[HSE06 ΔSCF on r2SCAN+rVV10 geometries] bare monoclinic HfO2(-111), Al atom (bonded to 3 C, and to O of the surface) of intact adsorbed AlEt3, coverage 0.76 per nm² (remark: not checked against measurements): Al 2p3/2 binding energy shift with respect to Al bound to 3 C in gas-phase triethylaluminum = -1.57 eV
[r2SCAN ΔSCF] monoclinic HfO2(010) between W(110) electrodes, W atom (bonded to 14 W at 2.69 to 3.19 Å; 4.4 Å into the electrode from the electrode's outer plane) in a stack (remark: atoms' shifts narrowly missed their lab check; one small model of the interface): W 4f7/2 core-level binding energy referenced to E_F and calibrated against one experimental peak = 31.03 eV, relative W 4f binding energy (mean line inside the electrode set to zero) = 0.00 eV
[LC-ωPBE] near-interface Ge dangling-bond defect backed by one Ge and two Si at SiO2 on relaxed Si0.5Ge0.5(001), 0.5 Å into the Si0.5Ge0.5 from interface 2, total charge 0, reaction: Ge• + H2 → Ge-H + H (remark: one path at one site in one model; the released atom ends up bonded, not free; the reactants have a lower arrangement; the same calculation in HSE06 missed its lab check): E_IS − E(DB⁰) − E(H2, gas) = 0.79 eV
[DFT-HSE06] free-standing GaS monolayer with an Bi adatom (remark: such sites, shapes and spins missed their lab check): net spin magnetic moment (q = +2) = 1 μ_B, separation between the Bi atom and its closest neighbour, S, for q = +2 = 2.62 Å, h_Bi above the outer atomic plane (q = +2) = 1.92 Å, Bi Bader charge, charge state +2 = 1.07 e, net spin magnetic moment (q = +1) = 2 μ_B, separation between the Bi atom and its closest neighbour, S, for q = +1 = 2.60 Å